At the DFT-r2SCAN level, Li$_{3}$AuTl$_{2}$ in P3m1 shows an rms Fermi velocity of 9.88 10⁵ m/s, an ω$_{p}$ (E ∥ a) of 5.78 eV, a plasma frequency for light polarized along b of 5.78 eV and a c-axis plasma energy ħω_p of 6.82 eV.

According to DFT-r2SCAN, niobium indium carbide MAX phase has an rms Fermi velocity of 4.99 10⁵ m/s, an ω$_{p}$ (E ∥ a) of 4.66 eV, a plasma frequency for light polarized along b of 4.66 eV and a c-axis plasma energy ħω_p of 3.04 eV.